DFT results

Compound & Space group & System & Theory & Result \\
\hline
GeIr2O6 & Pbcn, no. 60 & - & r2SCAN meta-GGA & formation energy -1.12 eV atom⁻¹ \\
MoC & Amm2, no. 38 & (015) surface & r2SCAN meta-GGA & surface formation energy 3.49 J m-2 \\
Cu2SiO4 & I-42d, no. 122 & - & r2SCAN+U & formation energy -1.66 eV atom⁻¹ \\
MnCu4C2S2 & P-1, no. 2 & - & r2SCAN+rVV10 & formation energy -0.24 eV atom⁻¹ \\
Co6Pt2C & Fm-3m, no. 225 & double counting: fixed, bands: r2scan, kelvin: 600 & r2SCAN+DMFT at 600 K with a fixed double counting & spectral weight on magnetic ions normalised to the total at the poorer edge of the DMFT energy gap, assigned 0 if there is no gap or a broad band sets it 0.00 %; mean long-time local moment on cobalt in dynamical mean-field theory 0.55 μ_B \\
Ge3MoN4 & R3m, no. 160 & - & r2SCAN meta-GGA & formation energy -0.13 eV atom⁻¹ \\
Cu2TiO4 & I4/mmm & - & r2SCAN meta-GGA & formation energy -1.49 eV atom⁻¹ \\
AgNiSbXeF11 & C2/c & - & r2SCAN meta-GGA & modulus of elasticity in shear 16 GPa; modulus of elasticity 37 GPa \\
Rb3Cu2Br3Cl6 & R-3c & - & HSE06 hybrid DFT & theoretical minimum vertical gap between the valence and conduction bands 1.53 eV \\
Mn2TiSi & Fm-3m, no. 225 & double counting: fixed, bands: pbesol, kelvin: 600 & PBEsol+DMFT at 600 K with a fixed double counting, paramagnetic & band gap of the paramagnetic state from DMFT 0.0 eV; mass renormalisation factor within DMFT 1.92; γ_DMFT per f.u. 26.1 mJ/(mol K²); largest dynamically screened local magnetic moment along a single axis in the paramagnetic phase (DMFT) 0.82 μ_B; maximum DMFT instantaneous local moment √⟨m_z²⟩ 2.06 μ_B \\
Cr2GaN MAX phase & - & double counting: fixed, bands: r2scan, kelvin: 600 & r2SCAN+DMFT at 600 K with a fixed double counting & spectral weight on magnetic ions normalised to the total at the poorer edge of the DMFT energy gap, assigned 0 if there is no gap or a broad band sets it 0.00 % \\
K4CdAsP & R3m & - & r2SCAN meta-GGA & modulus of elasticity in shear 8 GPa; modulus of elasticity 21 GPa \\